DFT results

Compound & Space group & System & Functional & Remark & Result \\
\hline
intermetallic K2SnBi & Pbcm & structure optimized with r2SCAN, axes chosen so that b > a > c & PBEsol & without dispersion, so weakly bound layers or chains may lie too far apart & product ρλ of resistivity and mean free path (constant mean free path, along a) 329 ×10⁻¹⁶ Ω m²; product ρλ of resistivity and mean free path (constant mean free path, along b) 219 ×10⁻¹⁶ Ω m²; product ρλ of resistivity and mean free path (constant mean free path, along c) 27.3 ×10⁻¹⁶ Ω m²; product ρλ of resistivity and mean free path (constant mean free path, from the conductivity's mean over directions) 67.9 ×10⁻¹⁶ Ω m² \\
loss of CO from SnH2(CO) to give SnH2 in the gas phase & - & - & r²SCAN-D4//ωB97X-D3(BJ) & not checked against measurements & bond dissociation energy at 0 K 0.62 eV \\
reaction Co(CH3NC(CH3)NCH2)(Me-amd)* → Co(Me-amd)* + CH3NC(CH3)NCH2* on Co(0001) & - & Me-amd: N,N'-dimethylacetamidinate & harmonic transition-state theory on rev-vdW-DF2 & this method missed its lab check on barriers & log10 of the forward rate constant in s⁻¹ (200 °C) 4.4; log10 of the forward rate constant in s⁻¹ (300 °C) 6.2; log10 of the forward rate constant in s⁻¹ (400 °C) 7.4; log10 of the backward rate constant in s⁻¹ (300 °C, per site at unit coverages) 4.8 \\
isolated neutral Ge–Pt diatomic system & - & lowest electronic state identified & scalar-relativistic r²SCAN & - & energy of the next electron configuration found above the lowest (1.3 Å apart) 0.94 eV \\
MoSi2 & I4/mmm & free-standing 3.13 nm thick (001) film, 24 atomic layers, both faces Si-terminated and cut 1.29 Å above the next Mo layer, 300 K, current along [110] & PBEsol on rescaled r²SCAN geometries & not checked against measurements & ballistic conductance per width 7.64 G₀/nm; ballistic conductance per cross-sectional area 0.190 ×10¹⁵ S/m²; ratio to the bulk's ballistic conductance per area 1.56; ratio to the bulk's conductivity (at the same constant relaxation time) 1.33 \\
non-crystalline InGaZnO4 formed by cooling at 3 kelvin per picosecond & - & In atom (neighbours O at 2.09, 2.11, 2.13, 2.18 and 2.23 Å; nearest metal Zn at 2.97 Å; 2.16 Å from the defect) at an O vacancy holding one H (charge 0; as H on metal; the missing O was bonded to 3 In; nearest metals In at 2.1 Å, In at 2.1 Å, In at 2.2 Å, Zn at 2.9 Å and Ga at 3.5 Å) & LAK on r²SCAN geometries & a learned potential made the glass; it may ionize in a larger cell; this form is never the stable one in HSE06 & net s spin on the atom (in its PAW sphere) 0.030 electrons; net p spin on the atom (in its PAW sphere) 0.029 electrons; net d spin on the atom (in its PAW sphere) 0.008 electrons \\
polar orthorhombic (Pca21) Hf0.5Zr0.5O2 with Ce on 6.25% of the cation sites & - & (111) film at -2% biaxial strain, one quasi-random Hf15Zr15Ce2O64 cell, uniform polarization reversal with oxygen crossing the cation planes, through Pbcm & r²SCAN+rVV10 & - & mean travel of the anions relative to the cations 0.677 Å; effective charge of an anion over its travel -2.04 e \\
an isolated pair of neutral Mn and La atoms & - & lowest electronic state found, spin-unrestricted & scalar-relativistic r²SCAN & - & net number of unpaired spins (0.9 Å apart) 0.00; net number of unpaired spins (1 Å apart) 0.00; net number of unpaired spins (1.1 Å apart) 0.00; net number of unpaired spins (1.2 Å apart) 0.00; net number of unpaired spins (1.3 Å apart) 0.00; net number of unpaired spins (1.4 Å apart) 0.00 \\
amorphous SiO2 with 4.1×10¹⁴ OH/cm² & - & reaction [C2H3O2]* + Ru(acac)2(CO)2 → [C2H3O2]Ru(acac)2(CO)* + CO (Ru(acac)2(CO)2 = bis(acetylacetonato)dicarbonylruthenium) at a full inhibitor layer of acetic acid (bound by AcOH + OH* → C2H3O2* + H2O; 3.4 per nm²), 10 Pa gas pressure, 1.45 nm² cell & transition-state theory on HSE06-D3(BJ)//r²SCAN+rVV10 & not checked against measurements; an unconfirmed saddle; crowded by its periodic images; one patch of a glass that a learned potential made; the separated products may be too high; the slab has a lower form; with estimated vibrations & log10 of the net rate per site in s⁻¹, ignoring competing reactions (150 °C) -19.1; log10 of the net rate per site in s⁻¹, ignoring competing reactions (250 °C) -16.2; log10 of the net rate per site in s⁻¹, ignoring competing reactions (350 °C) -14.3 \\
amorphous In-Zn oxide (In:Zn = 5:1) & - & O atom (bonded to 3 In and 1 Zn; 3.09 Å from the defect) at an O vacancy holding two H (charge +2; as one H on metal and a hydroxyl; the missing O was bonded to 4 In and 1 Zn; nearest metals Zn at 2.0 Å, In at 2.3 Å, In at 2.6 Å, In at 2.7 Å and In at 2.8 Å) & r2SCAN & such values missed their lab check; a learned potential made the glass & quadrupole coupling C_Q of ¹⁷O 2.81 MHz; field-gradient asymmetry η 0.87 \\
nickel disilicide & Fm-3m & Ni lattice sites left vacant at random, concentration 9% on the nickel sublattice, 2.9 per 100 sites overall & PBEsol & - & typical distance from Ni to the nearest Ni 3.76 Å; typical distance from Ni to the nearest Si 2.32 Å; typical distance from Si to the nearest Si 2.66 Å \\
amorphous 2:1:1 indium-gallium-zinc oxide & - & Ga atom (with a share of the trapped electrons; neighbours O at 1.86 and 1.90 Å; H at 1.99 Å; nearest metal Ga at 2.48 Å; 1.99 Å from the defect) at an O vacancy holding one H (charge -1; as H on metal; the missing O was bonded to 1 In, 1 Ga and 1 Zn; nearest metals Zn at 1.9 Å, In at 2.2 Å, Ga at 2.4 Å, Ga at 3.0 Å and Ga at 3.4 Å) & LAK ΔSCF on r²SCAN geometries & not checked against measurements; a learned potential made the glass; metals trap two of the electrons, and in HSE06 such forms are almost never as stable as charge +1; includes a lasting rearrangement of the glass; without the cell's charged background, about 0.2 eV higher per unit of positive charge & core-level Ga 2p binding-energy shift (relative to its element's mean in the defect-free film) 0.04 eV \\
bcc W(100) with one adsorbed O atom per cell & - & 161 Å² surface cell & PBEsol + SOC + Boltzmann transport & the same calculation in r2SCAN missed its lab check; the bare face reconstructs in this cell & diffuseness 1 - p of electron scattering (share of drift momentum lost, 0 if specular) 0.529; added resistivity times thickness per surface of a thick film 10.69 μΩ cm nm; diffuse-scattering cross-section per defect 17.1 Å²; rise in resistivity times thickness over the clean surface's, scaled to one defect per nm² 3.45 μΩ cm nm \\
SiO2 on Si0.75Ge0.25(001) pseudomorphic to Si & - & Si dangling bond (backed by two Si and one Ge, a centre of the Pb family) near the interface, 0.9 Å into the Si0.75Ge0.25 from interface 1, total charge 0, reaction: Si-H + HCl → Si-Cl + H2 & HISS & one path at one site in one model; not checked against measurements & energy of the initial state relative to the neutral passivated site alone and HCl in the gas 0.69 eV; energy of the transition state relative to the neutral passivated site alone and HCl in the gas 1.77 eV; energy of the final state relative to the neutral passivated site alone and HCl in the gas -0.09 eV; reaction energy from separated reactants to separated products -0.40 eV \\
gaseous Ga(hfac) & - & name: (hexafluoroacetylacetonato)gallium & r²SCAN-D4//ωB97X-D3(BJ) & not checked against measurements & vertical ionization energy 9.58 eV; adiabatic ionization energy 8.91 eV; vertical electron affinity 1.30 eV; adiabatic electron affinity 1.96 eV; anion vertical detachment energy 2.35 eV \\
the gas-phase dissociative ionization e⁻ + Ru(PMe3) → Ru⁺ + PMe3 + 2 e⁻ & - & - & B2GP-PLYP-D3(BJ)//ωB97X-D3(BJ) & not checked against measurements; spin-contaminated; an atom's spin-orbit lowering may be too small & thermochemical threshold energy at 0 K 8.77 eV \\